Relaxed structures from a DFT study of interstitial O near the interface of orthorhombic Hf0.5Zr0.5O2(100) on amorphous Al2O3

They can include metastable forms and reference structures, such as a clean host or a free molecule. Learned potentials proposed many of the starting structures, and made any amorphous part.

A periodic cell (Al54Hf25O182Zr25), relaxed in r2SCAN:
286
Lattice="11.3069 0 0 0.0483 11.343 0 0 0 24.4208" pbc="T T T"
O 7.114 3.94 0.02
O 6.206 1.572 0.081
O 1.386 3.397 0.149
O 8.618 6.11 0.139
O 3.619 8.17 0.104
O 7.508 8.698 0.118
O 4.493 10.762 0.083
O 4.698 4.466 0.217
O 10.081 10.072 0.371
O 9.007 2.162 0.5
O 11.133 6.441 0.506
O 1.823 10.972 0.514
Zr 6.432 11.069 0.931
Zr 4.145 6.373 1.045
Zr 1.92 1.639 1.124
Zr 8.866 4.233 1.129
Zr 11.11 8.316 1.22
Hf 5.538 3.014 1.447
Hf 1.081 5.055 1.402
Hf 9.884 0.602 1.538
Hf 7.555 7.2 1.494
Hf 3.263 9.721 1.452
O 3.795 1.803 1.78
O 8.176 10.932 1.967
O 10.654 4.034 2.061
O 1.562 8.58 2.058
O 5.937 6.151 2.216
O 9.451 7.898 2.393
O 0.423 1.114 2.481
O 7.312 3.379 2.546
O 2.804 5.621 2.516
O 5.108 10.183 2.45
O 6.065 1.191 2.709
O 3.883 7.979 2.723
O 1.636 3.374 2.765
O 8.377 5.645 2.768
O 10.595 10.242 2.843
O 0.396 6.39 3.087
O 7.115 8.514 3.117
O 2.661 10.911 3.12
O 9.398 1.731 3.215
O 4.879 3.919 3.204
Zr 4.371 0.599 3.745
Zr 8.817 9.651 3.699
Zr 11.152 2.873 3.767
Zr 6.595 5.086 3.836
Zr 2.134 7.417 3.781
Hf 9.906 6.338 4.032
Hf 7.558 1.797 4.083
Hf 3.074 4.06 4.1
Hf 5.341 8.627 4.082
Hf 0.818 10.88 4.084
O 3.189 1.997 4.606
O 10.034 4.323 4.648
O 0.957 8.846 4.646
O 7.717 11.072 4.641
O 5.467 6.591 4.689
O 0.174 1.266 5.116
O 2.417 5.805 5.122
O 9.223 8.059 5.058
O 4.708 10.346 5.099
O 6.934 3.493 5.181
O 8.12 5.767 5.322
O 5.824 1.251 5.416
O 1.321 3.539 5.4
O 3.569 8.094 5.368
O 10.374 10.359 5.422
O 8.883 2.025 5.804
O 4.316 4.239 5.837
O 11.112 6.552 5.806
O 2.098 11.082 5.826
O 6.634 8.8 5.853
Zr 1.975 1.791 6.406
Zr 8.766 4.043 6.412
Zr 4.226 6.318 6.4
Zr 11.002 8.615 6.394
Zr 6.553 10.835 6.477
Hf 7.788 7.305 6.595
Hf 10.046 0.646 6.704
Hf 5.511 2.854 6.748
Hf 0.963 5.131 6.718
Hf 3.243 9.676 6.707
O 6.091 6.018 7.15
O 3.793 1.714 7.301
O 10.602 3.96 7.288
O 1.535 8.538 7.272
O 8.415 10.944 7.311
O 2.723 5.65 7.719
O 4.936 10.249 7.74
O 0.496 1.137 7.751
O 7.284 3.375 7.778
O 9.411 8.039 7.756
O 8.495 5.649 7.953
O 3.895 7.93 8.002
O 10.759 10.218 8.006
O 6.17 1.115 8.072
O 1.62 3.407 8.069
O 0.335 6.324 8.427
O 6.876 7.872 8.423
O 9.437 1.779 8.497
O 4.902 3.92 8.514
O 7.065 9.308 8.521
O 2.681 10.789 8.503
Zr 4.386 0.583 9.042
Zr 6.61 5.155 9.004
Zr 2.092 7.377 9.002
Zr 11.123 2.882 9.077
Zr 9.028 9.854 9.104
Hf 9.85 6.435 9.349
Hf 0.884 10.853 9.33
Hf 7.628 1.867 9.429
Hf 3.103 4.01 9.383
Hf 5.25 8.546 9.491
O 5.256 6.443 9.843
O 3.174 1.959 9.942
O 0.928 8.818 9.92
O 10.086 4.416 10.004
O 7.81 11.226 10.057
O 0.213 1.218 10.324
O 2.399 5.734 10.257
O 7.02 3.601 10.36
O 9.27 8.184 10.407
O 8.05 5.922 10.533
O 4.712 10.364 10.545
O 5.75 1.355 10.72
O 3.512 8.074 10.688
O 10.362 10.48 10.655
O 1.31 3.487 10.754
O 6.704 8.866 11.05
O 8.929 2.075 11.18
O 11.086 6.642 11.184
O 2.099 10.923 11.22
O 4.321 4.204 11.251
Zr 1.883 1.574 11.565
Zr 8.625 4.194 11.658
Zr 4.086 6.245 11.667
Zr 11.069 8.774 11.673
Zr 6.525 10.863 11.7
Hf 0.776 5.079 11.885
Hf 7.867 7.443 11.965
Hf 10.001 0.645 12.209
Hf 5.339 2.728 12.225
Hf 3.389 9.559 12.152
O 5.893 6.821 12.352
O 10.447 4.138 12.679
O 2.319 5.945 12.747
O 8.452 10.682 12.719
O 3.437 1.959 12.795
O 1.503 8.551 12.808
O 0.383 1.647 12.967
O 7.095 3.403 12.975
O 8.312 5.733 13.105
O 9.676 8.099 13.145
O 11.11 10.374 13.14
O 6.124 0.92 13.218
O 5.194 9.808 13.226
O 3.806 7.714 13.454
O 7.38 8.272 13.838
O 9.418 1.98 13.928
O 1.368 3.878 13.924
Al 5.621 7.808 13.902
O 2.859 10.467 13.923
Al 10.964 2.994 13.966
O 4.412 3.827 14.133
Al 2.1 7.175 14.07
Al 8.676 9.517 14.094
Al 2.899 2.916 14.202
Al 1.191 9.937 14.217
Al 7.905 2.741 14.373
O 0.308 6.382 14.486
Al 7.681 5.757 14.755
O 5.931 6.098 14.805
Al 10.18 7.369 14.758
Al 6.399 0.337 14.851
Al 4.218 9.96 15.019
Al 4.476 5.191 15.207
O 1.572 8.442 15.306
O 7.782 10.564 15.276
O 8.086 4.155 15.425
Al 0.966 4.968 15.412
O 2.758 5.833 15.365
O 10.034 9.065 15.421
O 6.979 1.829 15.507
O 5.267 8.53 15.504
O 2.362 2.122 15.576
O 10.8 3.88 15.602
O 8.916 6.615 15.745
O 0.768 10.996 15.655
O 5.064 11.335 15.818
Al 1.662 0.918 16.518
O 3.237 9.945 16.535
Al 11.016 9.975 16.606
Al 9.363 3.999 16.666
O 4.444 4.889 16.955
Al 6.115 8.152 17.008
Al 2.212 8.649 16.963
Al 8.211 10.309 16.972
Al 7.316 1.992 17.202
O 1.167 5.23 17.23
O 9.068 2.335 17.274
O 7.854 8.636 17.34
O 6.644 6.463 17.431
Al 2.922 5.666 17.478
O 9.813 10.914 17.459
Al 4.338 11.008 17.502
Al 8.552 6.891 17.683
O 7.297 0.3 17.762
O 0.471 1.41 17.752
O 3.092 7.387 17.775
O 0.72 9.182 17.827
O 2.787 0.641 17.866
O 6.437 3.219 17.935
Al 5.936 4.864 17.912
O 5.343 9.427 17.928
O 8.971 5.083 17.997
Al 10.114 1.22 18.192
O 10.33 7.155 18.255
Al 0.213 5.854 18.6
O 5.054 0.291 19.016
Al 1.639 1.093 19.18
O 3.104 5.35 19.3
Al 0.041 8.34 19.31
Al 6.888 0.1 19.476
O 1.211 7 19.493
Al 4.989 9.231 19.612
O 1.659 2.848 19.744
O 5.846 4.956 19.674
O 7.976 6.819 19.717
O 10.171 2.101 19.767
O 10.839 4.73 19.773
Al 3.053 7.246 19.763
O 3.21 9.211 19.834
O 4.983 7.49 19.867
Al 9.029 5.135 19.957
O 0.52 11.194 19.979
O 8.739 0.159 20.056
O 9.824 8.907 20.135
Al 3.039 3.884 20.237
O 4.433 2.836 20.305
O 8.108 3.696 20.314
Al 6.3 6.473 20.341
Al 4.434 1.084 20.449
O 6.787 1.629 20.366
Al 0.062 3.193 20.405
Al 6.257 3.38 20.439
O 6.414 10.005 20.356
O 2.752 0.553 20.52
Al 8.578 1.965 20.639
Al 2.047 10.247 20.747
Al 10.235 10.599 20.659
O 0.821 8.941 20.971
Al 8.903 7.7 21.141
O 9.311 5.991 21.563
O 3.033 7.17 21.798
O 2.506 4.289 21.93
O 5.002 0.297 21.965
O 7.741 8.706 22.045
O 0.2 2.744 22.112
O 6.416 6.257 22.075
Al 6.322 10.294 22.104
O 6.194 3.52 22.259
O 8.717 2.058 22.408
O 0.463 6.344 22.432
Al 0.273 8.104 22.404
O 2.78 10.096 22.415
O 10.295 10.568 22.409
Al 2.124 5.896 22.636
O 5.293 8.892 22.553
Al 3.588 8.55 22.799
Al 1.78 2.969 22.901
O 9.869 7.986 22.896
Al 3.641 0.135 23.106
Al 6.585 7.779 23.113
Al 7.243 2.484 23.35
Al 10.056 5.992 23.286
O 2.731 1.597 23.378
Al 10.175 2.453 23.419
Al 6.046 4.974 23.394
Al 8.851 9.582 23.401
O 7.44 10.871 23.376
O 10.036 4.214 23.762
O 0.822 8.928 23.824
Al 0.256 10.671 23.81
O 11.156 1.086 24.22
O 5.92 6.675 24.328
O 2.42 5.827 24.364

A periodic cell (Al54Hf25O182Zr25), relaxed in r2SCAN:
286
Lattice="11.3069 0 0 0.0483 11.343 0 0 0 24.4208" pbc="T T T"
O 7.126 3.963 0.034
O 6.212 1.597 0.059
O 1.397 3.423 0.149
O 8.625 6.137 0.123
O 3.634 8.189 0.117
O 7.539 8.7 0.102
O 4.505 10.771 0.077
O 4.7 4.482 0.203
O 10.098 10.088 0.375
O 9.016 2.187 0.486
O 11.135 6.453 0.524
O 1.821 10.986 0.522
Zr 6.449 11.109 0.922
Zr 1.905 1.663 1.121
Zr 8.908 4.271 1.107
Zr 4.164 6.391 1.058
Zr 11.12 8.328 1.237
Hf 5.546 3.035 1.432
Hf 1.098 5.078 1.429
Hf 3.251 9.75 1.448
Hf 9.895 0.626 1.543
Hf 7.557 7.22 1.502
O 3.794 1.787 1.758
O 8.194 10.972 1.942
O 10.679 4.028 2.056
O 1.587 8.568 2.064
O 5.954 6.087 2.209
O 9.451 7.935 2.398
O 0.435 1.134 2.494
O 7.349 3.407 2.548
O 2.834 5.645 2.548
O 5.08 10.282 2.458
O 6.096 1.225 2.667
O 8.434 5.68 2.745
O 3.934 8.015 2.746
O 1.662 3.402 2.774
O 10.602 10.261 2.856
O 7.092 8.646 3.011
O 0.409 6.397 3.111
O 2.654 10.92 3.133
O 9.407 1.748 3.219
O 4.879 3.78 3.23
Zr 4.345 0.713 3.689
Zr 8.815 9.659 3.693
Zr 11.171 2.88 3.779
Zr 6.694 5.015 3.793
Zr 2.17 7.424 3.802
Hf 5.337 8.859 4.038
Hf 7.571 1.82 4.077
Hf 3.083 4.084 4.138
Hf 9.909 6.341 4.076
Hf 0.823 10.883 4.112
O 3.097 1.989 4.602
O 10.009 4.298 4.649
O 6.034 6.958 4.642
O 7.708 11.13 4.604
O 5.025 5.923 4.67
O 0.984 8.84 4.656
O 0.138 1.261 5.143
O 9.198 8.069 5.051
O 4.645 10.467 5.137
O 6.911 3.514 5.216
O 2.359 5.835 5.184
O 5.786 1.32 5.351
O 1.279 3.545 5.399
O 8.169 5.764 5.39
O 3.691 8.086 5.383
O 10.356 10.343 5.431
O 8.826 1.992 5.84
O 11.099 6.543 5.827
O 6.678 8.97 5.782
O 2.055 11.055 5.87
O 4.121 4.119 5.977
Zr 1.945 1.787 6.415
Zr 8.741 4.053 6.437
Zr 10.991 8.603 6.409
Zr 6.503 10.942 6.404
Zr 4.133 6.304 6.532
Hf 7.698 7.403 6.634
Hf 9.982 0.592 6.729
Hf 0.933 5.123 6.731
Hf 3.252 9.675 6.743
Hf 5.464 2.847 6.769
O 6.045 6.202 7.204
O 3.776 1.627 7.303
O 10.575 3.964 7.315
O 1.54 8.524 7.277
O 8.314 10.83 7.321
O 9.474 7.935 7.724
O 0.451 1.087 7.761
O 7.249 3.388 7.795
O 2.685 5.628 7.781
O 5.045 10.174 7.804
O 6.131 1.142 8.049
O 8.419 5.657 7.996
O 3.873 7.932 8.034
O 10.646 10.168 8.036
O 1.603 3.36 8.065
O 7.133 8.464 8.427
O 9.396 1.754 8.494
O 4.878 3.962 8.52
O 0.345 6.287 8.46
O 2.675 10.746 8.521
Zr 6.616 5.141 9.027
Zr 4.37 0.547 9.062
Zr 11.098 2.846 9.075
Zr 2.086 7.382 9.05
Zr 8.817 9.685 9.07
Hf 9.85 6.379 9.341
Hf 0.806 10.818 9.307
Hf 7.596 1.846 9.429
Hf 3.077 3.985 9.398
Hf 5.378 8.564 9.41
O 5.35 6.52 9.821
O 3.17 1.941 9.942
O 0.911 8.809 9.919
O 10.043 4.356 9.997
O 7.696 11.161 9.964
O 0.171 1.177 10.342
O 2.412 5.713 10.276
O 6.984 3.574 10.387
O 9.294 8.097 10.411
O 4.733 10.308 10.528
O 8.042 5.878 10.56
O 10.284 10.425 10.633
O 5.723 1.333 10.724
O 1.293 3.462 10.745
O 3.504 8.047 10.685
O 6.794 8.885 10.993
O 8.872 2.012 11.175
O 4.338 4.22 11.237
O 11.113 6.601 11.191
O 2.097 10.901 11.203
Zr 1.874 1.538 11.562
Zr 8.619 4.162 11.674
Zr 4.093 6.265 11.657
Zr 11.05 8.751 11.658
Zr 6.516 10.857 11.71
Hf 0.8 5.056 11.905
Hf 7.879 7.417 11.97
Hf 3.388 9.533 12.125
Hf 10.006 0.61 12.175
Hf 5.344 2.736 12.216
O 5.903 6.845 12.341
O 10.45 4.113 12.667
O 8.441 10.676 12.707
O 3.429 1.968 12.773
O 2.349 5.927 12.758
O 1.499 8.535 12.801
O 0.383 1.628 12.963
O 7.091 3.401 12.992
O 8.322 5.716 13.118
O 9.674 8.085 13.142
O 11.108 10.357 13.122
O 6.118 0.921 13.221
O 5.203 9.793 13.193
O 3.813 7.708 13.451
O 7.385 8.268 13.835
O 9.415 1.974 13.921
O 1.366 3.871 13.92
Al 5.627 7.809 13.898
O 2.866 10.453 13.903
Al 10.962 2.974 13.963
O 4.415 3.817 14.129
Al 2.105 7.168 14.066
Al 8.677 9.514 14.086
Al 2.899 2.909 14.191
Al 1.196 9.925 14.2
Al 7.912 2.737 14.383
O 0.312 6.372 14.48
Al 7.685 5.751 14.766
O 5.933 6.094 14.796
Al 10.185 7.362 14.754
Al 6.405 0.343 14.852
Al 4.216 9.96 15.01
Al 4.48 5.182 15.202
O 1.579 8.435 15.3
O 7.787 10.565 15.268
O 8.092 4.151 15.439
Al 0.968 4.96 15.413
O 2.762 5.825 15.369
O 10.04 9.062 15.41
O 6.981 1.831 15.515
O 5.271 8.535 15.496
O 2.361 2.112 15.563
O 10.806 3.869 15.601
O 0.774 10.991 15.638
O 8.922 6.616 15.746
O 5.065 11.333 15.808
Al 1.662 0.911 16.512
O 3.238 9.95 16.528
Al 11.021 9.975 16.594
Al 9.375 3.993 16.676
O 4.452 4.889 16.954
Al 6.119 8.156 17.003
Al 2.217 8.652 16.957
Al 8.217 10.312 16.965
Al 7.322 1.998 17.208
O 1.171 5.234 17.23
O 9.074 2.332 17.29
O 7.858 8.639 17.334
O 6.651 6.466 17.424
O 9.819 10.911 17.448
Al 2.929 5.671 17.472
Al 4.343 11.012 17.495
Al 8.56 6.896 17.68
O 7.3 0.301 17.755
O 0.472 1.403 17.75
O 3.102 7.392 17.77
O 0.728 9.189 17.819
O 2.794 0.647 17.86
O 6.445 3.225 17.945
Al 5.942 4.87 17.915
O 5.346 9.432 17.924
O 8.986 5.09 17.999
Al 10.116 1.207 18.211
O 10.338 7.165 18.256
Al 0.224 5.866 18.599
O 5.063 0.303 19.009
Al 1.647 1.103 19.175
O 3.115 5.362 19.298
Al 0.051 8.353 19.307
Al 6.899 0.113 19.469
O 1.222 7.014 19.491
Al 5.001 9.241 19.611
O 1.677 2.861 19.741
O 5.856 4.967 19.679
O 7.984 6.831 19.714
O 10.194 2.121 19.771
O 10.855 4.746 19.777
Al 3.065 7.256 19.761
O 3.221 9.22 19.834
O 4.994 7.5 19.869
O 8.769 0.181 20.023
Al 9.044 5.149 19.956
O 0.532 11.203 19.976
O 9.835 8.924 20.128
Al 3.055 3.897 20.24
O 4.449 2.846 20.313
O 8.122 3.711 20.311
Al 6.311 6.484 20.346
Al 4.444 1.094 20.444
O 6.808 1.639 20.363
Al 0.083 3.21 20.406
Al 6.273 3.391 20.442
O 6.428 10.019 20.35
O 2.762 0.564 20.515
Al 8.597 1.984 20.632
Al 2.06 10.257 20.747
Al 10.251 10.612 20.659
O 0.832 8.954 20.972
Al 8.916 7.718 21.134
O 9.327 6.011 21.556
O 3.046 7.185 21.811
O 2.525 4.308 21.935
O 5.015 0.307 21.958
O 7.755 8.725 22.036
O 0.221 2.76 22.112
O 6.428 6.273 22.083
Al 6.337 10.305 22.101
O 6.224 3.539 22.262
O 8.74 2.073 22.4
O 0.48 6.358 22.446
Al 0.294 8.117 22.408
O 2.793 10.108 22.417
O 10.305 10.588 22.41
O 5.309 8.903 22.554
Al 2.142 5.91 22.654
Al 3.606 8.565 22.808
Al 1.798 2.988 22.904
O 9.886 8.003 22.887
Al 3.657 0.15 23.102
Al 6.607 7.795 23.116
Al 10.068 6.02 23.279
O 2.738 1.608 23.379
Al 7.277 2.509 23.356
Al 10.195 2.47 23.412
Al 6.061 4.992 23.398
Al 8.865 9.593 23.405
O 7.452 10.886 23.373
O 10.049 4.236 23.746
O 0.834 8.94 23.833
Al 0.263 10.684 23.814
O 11.175 1.107 24.225
O 5.93 6.702 24.341
O 2.433 5.849 24.387

A periodic cell (Al54Hf25O182Zr25, charge -1, net moment 1 μB), relaxed in r2SCAN:
286
Lattice="11.3069 0 0 0.0483 11.343 0 0 0 24.4208" pbc="T T T"
O 6.183 1.61 0.088
O 7.101 3.975 0.051
O 8.622 6.118 0.146
O 3.615 8.186 0.106
O 7.532 8.683 0.091
O 4.479 10.777 0.085
O 1.381 3.414 0.153
O 4.682 4.488 0.214
O 10.076 10.084 0.375
O 8.945 2.176 0.466
O 11.124 6.461 0.503
O 1.806 10.993 0.514
Zr 6.405 11.123 0.953
Zr 1.901 1.658 1.139
Zr 8.859 4.262 1.148
Zr 4.14 6.396 1.054
Zr 11.097 8.328 1.239
Hf 1.07 5.078 1.413
Hf 9.859 0.619 1.548
Hf 5.53 3.06 1.468
Hf 7.548 7.219 1.495
Hf 3.248 9.74 1.462
O 3.781 1.839 1.782
O 8.156 10.946 1.946
O 10.642 4.053 2.061
O 1.556 8.593 2.056
O 5.932 6.156 2.216
O 9.437 7.929 2.404
O 0.403 1.135 2.488
O 2.793 5.641 2.52
O 5.087 10.225 2.466
O 7.304 3.432 2.561
O 6.063 1.234 2.696
O 3.881 8.002 2.723
O 1.602 3.397 2.761
O 8.375 5.685 2.787
O 10.547 10.283 2.863
O 0.383 6.412 3.087
O 7.08 8.545 3.065
O 2.644 10.932 3.108
O 9.38 1.787 3.189
O 4.871 3.94 3.239
Zr 4.354 0.64 3.732
Zr 8.764 9.673 3.726
Zr 11.122 2.902 3.79
Zr 2.141 7.432 3.799
Zr 6.607 5.152 3.873
Hf 7.554 1.886 4.087
Hf 3.043 4.067 4.1
Hf 9.899 6.377 4.069
Hf 5.332 8.655 4.109
Hf 0.8 10.908 4.09
O 3.095 1.976 4.558
O 0.957 8.863 4.621
O 7.747 11.199 4.601
O 9.958 4.352 4.651
O 5.425 6.593 4.7
O 0.145 1.285 5.115
O 2.415 5.831 5.141
O 9.273 8.115 5.068
O 4.707 10.398 5.114
O 6.936 3.561 5.206
O 5.795 1.347 5.372
O 1.26 3.56 5.393
O 8.083 5.905 5.39
O 3.578 8.132 5.383
O 10.375 10.39 5.424
O 6.801 8.969 5.665
O 8.864 2.068 5.823
O 11.135 6.549 5.809
O 2.067 11.064 5.834
O 4.119 4.11 5.869
Zr 1.971 1.789 6.392
Zr 8.71 4.133 6.432
Zr 4.232 6.272 6.436
Zr 11.041 8.652 6.382
Zr 6.528 10.948 6.385
Hf 10 0.646 6.708
Hf 0.968 5.134 6.745
Hf 7.856 7.533 6.701
Hf 3.246 9.672 6.749
Hf 5.493 2.921 6.8
O 5.895 5.209 7.081
O 3.794 1.637 7.263
O 10.547 3.998 7.316
O 5.913 7.225 7.328
O 1.514 8.552 7.286
O 8.359 10.869 7.287
O 0.479 1.125 7.733
O 5.069 10.15 7.749
O 2.756 5.614 7.768
O 9.598 7.958 7.772
O 7.379 3.301 7.862
O 6.166 1.11 8.03
O 8.354 5.748 7.994
O 10.704 10.224 8.01
O 1.601 3.376 8.058
O 3.749 8.009 8.085
O 9.443 1.693 8.528
O 0.362 6.244 8.469
O 7.305 8.692 8.474
O 2.693 10.79 8.496
O 4.892 3.664 8.68
Zr 4.399 0.554 9.035
Zr 11.105 2.843 9.065
Zr 6.594 5.041 9.054
Zr 2.086 7.359 9.064
Zr 8.931 9.772 9.077
Hf 5.445 8.472 9.257
Hf 0.854 10.829 9.3
Hf 7.621 1.825 9.433
Hf 3.067 3.948 9.413
Hf 9.861 6.389 9.354
O 5.335 6.441 9.789
O 3.138 1.889 9.939
O 0.923 8.814 9.921
O 10.043 4.355 9.993
O 7.747 11.163 10.002
O 0.206 1.179 10.331
O 2.408 5.688 10.293
O 6.988 3.543 10.432
O 9.309 8.117 10.427
O 4.747 10.277 10.464
O 8.061 5.867 10.564
O 5.729 1.306 10.706
O 3.514 8.002 10.704
O 10.335 10.441 10.65
O 1.308 3.446 10.752
O 6.746 8.826 10.996
O 8.911 2.022 11.186
O 11.125 6.596 11.183
O 2.111 10.876 11.21
O 4.331 4.197 11.269
Zr 1.891 1.512 11.571
Zr 8.645 4.16 11.685
Zr 4.1 6.244 11.664
Zr 11.067 8.75 11.662
Zr 6.505 10.806 11.671
Hf 0.823 5.051 11.895
Hf 7.882 7.412 11.957
Hf 3.415 9.507 12.088
Hf 10.01 0.602 12.183
Hf 5.372 2.711 12.196
O 5.915 6.793 12.349
O 10.475 4.109 12.67
O 8.453 10.649 12.697
O 3.451 1.955 12.774
O 2.357 5.909 12.776
O 1.511 8.514 12.804
O 0.389 1.613 12.968
O 7.104 3.391 12.999
O 8.345 5.708 13.126
O 9.687 8.072 13.146
O 11.118 10.342 13.136
O 6.136 0.893 13.194
O 5.211 9.774 13.187
O 3.827 7.687 13.464
O 7.392 8.248 13.832
O 9.428 1.967 13.932
O 1.382 3.851 13.935
Al 5.637 7.781 13.896
O 2.881 10.431 13.888
Al 10.977 2.964 13.963
Al 2.115 7.159 14.068
Al 8.687 9.495 14.077
Al 2.92 2.891 14.193
O 4.428 3.802 14.15
Al 1.215 9.908 14.191
Al 7.922 2.725 14.383
O 0.318 6.36 14.492
Al 6.415 0.319 14.825
Al 7.693 5.735 14.762
O 5.944 6.08 14.813
Al 10.186 7.345 14.753
Al 4.227 9.941 14.991
Al 4.486 5.17 15.211
O 1.584 8.423 15.304
O 7.797 10.547 15.261
O 8.097 4.136 15.442
Al 0.976 4.948 15.415
O 2.767 5.816 15.385
O 10.039 9.042 15.419
O 6.99 1.804 15.501
O 5.286 8.521 15.495
O 2.384 2.084 15.561
O 10.812 3.858 15.606
O 0.784 10.972 15.637
O 8.925 6.599 15.753
O 5.079 11.314 15.795
Al 1.667 0.893 16.506
O 3.251 9.934 16.517
Al 11.028 9.957 16.588
Al 9.378 3.981 16.675
O 4.455 4.883 16.965
Al 6.125 8.145 17.003
Al 2.223 8.644 16.956
Al 8.226 10.297 16.956
Al 7.325 1.979 17.192
O 1.171 5.22 17.237
O 9.078 2.318 17.283
O 7.862 8.628 17.338
O 6.653 6.456 17.438
O 9.828 10.898 17.445
Al 2.929 5.663 17.471
Al 4.351 11.001 17.482
O 0.476 1.395 17.743
Al 8.562 6.882 17.679
O 7.308 0.285 17.75
O 3.1 7.384 17.777
O 0.732 9.178 17.822
O 2.791 0.621 17.857
O 6.451 3.215 17.912
Al 5.947 4.854 17.916
O 5.348 9.421 17.928
O 8.993 5.076 18.003
Al 10.12 1.197 18.202
O 10.338 7.155 18.257
Al 0.22 5.853 18.602
O 5.064 0.31 18.994
Al 1.646 1.09 19.168
O 3.111 5.35 19.301
Al 0.048 8.342 19.308
Al 6.893 0.105 19.462
O 1.218 7.002 19.494
Al 4.997 9.223 19.612
O 1.671 2.847 19.74
O 5.86 4.944 19.68
O 7.986 6.816 19.718
O 10.187 2.107 19.766
O 10.853 4.735 19.784
Al 3.06 7.243 19.763
O 3.219 9.207 19.836
O 4.993 7.484 19.867
O 8.759 0.167 20.028
Al 9.041 5.138 19.964
O 0.525 11.195 19.973
O 9.83 8.911 20.131
Al 3.047 3.886 20.242
O 4.444 2.839 20.326
O 8.118 3.699 20.314
Al 6.311 6.467 20.341
Al 4.442 1.084 20.439
O 6.799 1.631 20.359
Al 0.076 3.195 20.407
O 6.409 10.022 20.354
O 2.761 0.551 20.506
Al 6.271 3.38 20.476
Al 8.589 1.971 20.633
Al 2.054 10.248 20.745
Al 10.243 10.601 20.659
O 0.825 8.947 20.971
Al 8.91 7.707 21.146
O 9.315 5.996 21.568
O 3.039 7.178 21.801
O 2.507 4.302 21.932
O 4.998 0.304 21.961
O 7.738 8.72 22.028
O 0.207 2.755 22.115
O 6.42 6.261 22.076
Al 6.321 10.307 22.107
O 6.231 3.521 22.285
O 8.733 2.063 22.396
O 0.465 6.357 22.434
Al 0.274 8.117 22.411
O 2.782 10.104 22.413
O 10.295 10.584 22.409
Al 2.125 5.909 22.643
O 5.294 8.9 22.55
Al 3.592 8.561 22.803
Al 1.782 2.986 22.911
O 9.866 7.999 22.884
Al 3.637 0.149 23.106
Al 6.591 7.787 23.109
Al 10.057 6.002 23.294
O 2.723 1.607 23.376
Al 7.299 2.496 23.411
Al 10.175 2.468 23.416
Al 6.043 4.984 23.404
Al 8.842 9.593 23.408
O 7.431 10.885 23.383
O 10.032 4.223 23.767
O 0.814 8.944 23.829
Al 0.246 10.687 23.823
O 11.132 1.107 24.236
O 5.912 6.693 24.327
O 2.412 5.845 24.37
